DFT results

gaseous LaEt(OH), name: ethyl(hydroxo)lanthanum by ωB97M-V//ωB97X-D3(BJ) (remark: not checked against measurements) => IP_ad (cation rearranges during geometry optimization) 4.70 eV
otherwise clean Si(001)-2×1 in which one C atom sits in the nearest like top site that has no bond to the site, reaction SiH3* → SiH2* + H* (decomposition of an adsorbed fragment; the group's H moves to a surface Si atom that is three or more bonds from its site) at the two atoms of one dimer (Si-SiH3 and Si-H), 2.36 nm² cell by r2SCAN+rVV10 (remark: a bare dimer is flat rather than buckled in some state; a structure isn't fully relaxed; its electronic state is in doubt) => R(H-Si) in the transition-state geometry, new bond 1.66 Å, TS bond length of the Si–H bond that is cleaved 1.99 Å, ν_i(TS), lower bound 864 cm^-1
bare Cu(100), ordered monolayer of the phosphonic acid C6H6F9O3P (R-PO(OH)2 → RPO3H* + ½ H2, R = 1H,1H,2H,2H-perfluorohexyl), 2.63 molecules per nm², 1 per cell by optB88-vdW on rev-vdW-DF2 geometries (remark: not checked against measurements; noisy by about 0.05 eV) => work function Φ of the uncoated substrate 4.84 eV
rhombohedral Bi2Se3 (R-3m), Ir replacing Bi, with the pure elements as reservoirs by r2SCAN+rVV10 with HSE06 band edges (remark: not checked against measurements) => defect formation enthalpy with the Fermi energy at midgap 1.25 eV, favoured charge state with the Fermi energy at the middle of the band gap 0.00 e
hydroxyl-covered anatase TiO2(001) with a terminal OH density of 4.7 × 10¹⁴ cm⁻², C atom (bonded to H and 2 C; one of 4 alike) of intact adsorbed benzotriazole, coverage 0.78 per nm² by PBEsol ΔSCF on r2SCAN+rVV10 geometries (remark: not checked against measurements; the real surface's full reconstruction is left out) => core-level C 1s binding-energy shift (relative to C bonded to H and 2 C in gaseous benzotriazole, a mean over 4 such atoms) -0.14 eV
TiN (243) surface (Fm-3m), unreconstructed, vicinal to Ti-ended (111), second lowest-energy edge termination in PBEsol at midway chemical potentials, whose least coordinated atom is Ti with 2 neighbours, stoichiometric by r2SCAN+rVV10 on rescaled PBEsol geometries (remark: not checked against measurements; run without spin, though a magnetic state lies lower) => workfunction 4.00 eV; vs observed: TiN (Fm-3m): work function 3.9 eV (device electrode)
HF attack on a SiF3-NHCH3 cluster representing SiCN with Si–N bond rupture in aqueous medium, 3 further explicit waters, etchant at 1 mol/L, associative path by r2SCAN-D4/SMD//B3LYP-D4 (remark: this method missed its lab check) => free energy of the fourth TS referenced to the isolated reactants, Si-N breaking, 3 H transferred, T = 25 °C -17.8 kJ/mol, ΔG of the product complex vs. separated reactants (25 °C) -109.9 kJ/mol
amorphous SiO2 with an amorphous Al2O3 overlayer, Al atom (bonded to 4 O at 1.73 to 1.85 Å; 2.3 Å from the defect's centre; 3.6 Å into the amorphous Al2O3 from the interface) at an O vacancy (charge 0; 5.2 Å into the amorphous Al2O3 from the interface) in a stack by PBEsol ΔSCF on HSE06 geometries (remark: atoms' shifts narrowly missed their lab check; one small model of the interface; the frozen core made Al's shifts 12% off in test molecules) => aluminum 2p binding energy minus its average over the interior of the amorphous Al2O3 lacking the defect -0.04 eV, Al 2p initial-state shift with respect to the average binding energy in the interior of the amorphous Al2O3 without the defect 0.42 eV, Al 2p CLS, screening part (ref. mean line inside defect-free a-Al2O3) -0.46 eV
Si2N2O (Cmc21), Al replacing Si next to Al replacing Si, charge +1, spin 3/2, about C1 symmetry, nucleus: Al with 1 O at 1.68 Å and 3 N at 1.80 to 1.90 Å, part of the defect, 1.86 Å from the atom with the most spin by PBEsol on HSE06 geometries (remark: not a gapped ground state in this method; the sign means little, as η is near 1) => quadrupole coupling constant C_Q(²⁷Al) -8.86 MHz
Si on Ga's site near the interface of amorphous SiO2 on β-Ga2O3(-201), 2.5 Å into the β-Ga2O3 from interface 1 by HISS (remark: one site in one model; shallow levels aren't counted) => stable charge across the gap of β-Ga2O3 1 e
an adatom of Pd on free-standing monolayer GaS by rev-vdW-DF2 (remark: not checked against measurements) => binding energy of the free neutral atom to the sheet (positive if bound) 2.12 eV
Br-passivated 2×1 Si(100) surface with each dimer atom capped by a single Br, one impact of a neutral 35 eV Ar atom, incident along the normal, aimed at a point 0.1 Å from the highest atom, which is Br, on a line that passes 0.10 Å from Br 2.1 Å above the top and 0.70 Å from Si at the top, slab at 0 K, depths below the host's highest atom, negative above it by r2SCAN molecular dynamics (remark: one trajectory, not a mean) => ΔE_pot at 39 fs 4.79 eV, ΔE_pot at 51.3 fs 5.30 eV, ΔE_pot at 93.2 fs 14.11 eV, ΔE_pot at 680.1 fs 10.51 eV
hydroxylated (0001) surface of hexagonal La2O3 with 10.0 OH groups per nm², C atom (in C12H29N3Ta; bonded to 3 H and C; one of 7 alike) of the adsorbed product of the step O-H* + Ta(NtBu)(NEt2)3 → O-Ta(NtBu)(NEt2)2* + HNEt2, coverage 0.83 per nm² by HSE06 ΔSCF on r2SCAN+rVV10 geometries (remark: its lab check passed, but had no case like this; one of several forms of this termination; the surface is metastable, as it has a lower form; the product may have lower forms; a little less sure, as it converged slowly) => E_B(C 1s) (adsorbate-free surface E_vac = 0, calibrated to one experimental line) 288.35 eV
H/Ge(111) (1 ML, one H on each top Ge), C atom (in C3H9Si; bonded to 3 H and Si; one of 3 alike) of the adsorbed product of the step Ge-H* + SiMe3(NMe2) → Ge-SiMe3* + HNMe2, coverage 0.80 per nm² by r2SCAN+rVV10 (remark: the product may have lower forms) => C-H bond distance 1.09 Å, C-Si bond distance 1.87 Å, height relative to the topmost heavy atom of the surface before adsorption 3.2 Å
Bi3SbTe6 (R-3m), Zn at an interstitial site, an ordered alloy by DD-RSH-CAM => closest zinc–tellurium distance, charge state +2 2.61 Å, closest zinc–antimony distance, charge state 0 2.66 Å
protolysis reaction ZrCl4(g) + CH3CH(CH3)OH(g) → Zr(CH3CH(CH3)O)Cl3(g) + HCl(g) by ωB97M-V//ωB97X-D3(BJ) (remark: this method missed its lab check on activation energies) => activation enthalpy at 298 K relative to the separated reactants on the singlet surface -8.5 kJ/mol
InP (F-43m), ordered alloy with Mg on 1 of 8 In sites, neutral In7MgP8 cell of symmetry F-43m, in tension along [111], other stresses relaxed by PBEsol => σ_true at 1% tensile strain 0.79 GPa, σ_true at 2.5% tensile strain 2.00 GPa, σ_true at 5% tensile strain 4.10 GPa, σ_true at 7.5% tensile strain 6.31 GPa, σ_true at 10% tensile strain 8.42 GPa, σ_true at 12.5% tensile strain 10.2 GPa
alpha-Al2O3 (R-3c), Ag replacing Al, net spin 1 μB at charge +1 and 2 μB at charge 0 by HSE06 (remark: such values missed their lab check) => 0 K emission peak width (FWHM) for capture of a CBM electron by the +1 charge state 0.72 eV
Si0.5Ge0.5(100)-(2×1) with the dangling bond of every dimer atom saturated by one Cl, Hf atom (in C8H24HfN4; bonded to 4 N, and to Cl of the surface) of reacted Hf(NMe2)4 (turned into C8H24ClHfN4 (with Cl from the slab, on Si)), coverage 0.82 per nm² by PBEsol ΔSCF on r2SCAN+rVV10 geometries (remark: its lab check passed, but had no case like this; one random arrangement of the alloy; its calibration, in a metal, may not carry over; other products may be lower; less sure for a transition metal in a compound) => E_B(Hf 4f7/2) (adsorbate-free surface E_vac = 0, calibrated to one experimental line) 20.36 eV
non-crystalline In–Ga–Zn oxide with [In]:[Ga]:[Zn] = 1:1:4, Ga atom (bonded to 4 O; 3.97 Å from the defect) (the lower in coupling of 2 such) at an O vacancy with one H 4.2 Å away (charge -1; as H on metal; the missing O was bonded to 4 Zn; the metals nearest to the vacant site are Zn at 1.5 Å, Zn at 1.7 Å, In at 2.1 Å, Zn at 2.7 Å and Zn at 3.3 Å) by r²SCAN (remark: such values missed their lab check; a learned potential made the glass; it may ionize in a larger cell; metals trap two of the electrons, and in HSE06 such forms are almost never as stable as charge +1) => ⁷¹Ga quadrupole coupling C_Q (eQV_zz/h) 8.9 MHz, asymmetry η_Q of the quadrupole coupling tensor 0.85
monoclinic HfO2(001) hydroxylated to 7.6 bridged OH groups/nm², surface Hf atom (bonded to 8 O; 4.2 Å below the adsorbate-free surface's top heavy atom) beside reacted F2 (split into 2 × F (on Hf)), coverage 0.95 per nm² by r2SCAN ΔSCF on r2SCAN+rVV10 geometries (remark: its lab check passed, but had no case like this; its calibration, in a metal, may not carry over; other products may be lower; less sure for a transition metal in a compound) => E_B(Hf 4f7/2) (adsorbate-free surface E_vac = 0, calibrated to one experimental line) 21.63 eV
reactant-complex minimum on the gas-phase potential energy surface for the oxidative addition PtCl2(CO) + Cl2 → PtCl4(CO), singlet by ωB97X-D3(BJ) => length of the Cl-Cl bond cleaved in the reaction 1.98 Å, Mayer bond order of the Cl-Cl bond cleaved in the reaction 1.08, r(Pt–Cl) for the shorter of the bonds formed in the reaction 2.40 Å, Pt–Cl bond order (Mayer) for the shorter of the bonds formed in the reaction 0.40, Pt···Cl separation for the longer bond made in the reaction 3.65 Å, Mayer bond order of the longer Pt-Cl bond formed in the reaction 0.00
Ti on Ga's site with added H near the interface of amorphous Al2O3 on β-Ga2O3(-201), 2.3 Å into the β-Ga2O3 from interface 1 by r²SCAN (remark: one site in one model; its depth differs with its charge; not checked against measurements) => dissociation energy for release of a free H atom, defect charge q = +1 in both initial and final states 1.54 eV, dissociation energy for release of a free H atom, defect charge q = 0 in both initial and final states 1.08 eV, binding energy (positive if bound) relative to a free H atom (Fermi level at the VBM of β-Ga2O3) 4.39 eV, binding energy (positive if bound) relative to a free H atom (Fermi level at mid-gap of β-Ga2O3) 2.88 eV, binding energy (positive if bound) relative to a free H atom (Fermi level at the CBM of β-Ga2O3) 1.54 eV
[MoO(HPO4)(H2O)4]⁰(aq), distorted octahedral, singlet, ligand bound by 1 phosphoryl O, protonated at phosphoryl O; ligand, in any protonation state: phosphate by ωB97M-V/SMD//B3LYP-D4 with no outer waters => bond order (Wiberg) between Mo and the ligand phosphoryl O 0.49, Mo–oxo bond order (Wiberg) 1.99, minimum molybdenum–water Wiberg bond index 0.17, highest Wiberg bond index (WBI) between Mo and a coordinated water molecule 0.39